- MgSn(AsO4)2 (C2/m), at 600 K: r²SCAN median free path (heat carriers) 14 nm, median speed (heat carriers) 2.9 km/s, median lifetime (heat carriers) 4.7 ps
- hexagonal CrMoSe₄ (P6̄m2), at 300 K: r2SCAN+rVV10 median free path (heat carriers) 100 nm, median speed (heat carriers) 2.7 km/s, median lifetime (heat carriers) 27 ps
- tetragonal CdAs₂ (P4₁2₁2), at 600 K: r2SCAN+rVV10 median free path (heat carriers) 84 nm, median speed (heat carriers) 1.9 km/s, median lifetime (heat carriers) 29 ps
- triclinic CoNb₂S₆ (P1̄), at 300 K: r2SCAN+rVV10 median free path (heat carriers) 34 nm, median speed (heat carriers) 2.7 km/s, median lifetime (heat carriers) 11 ps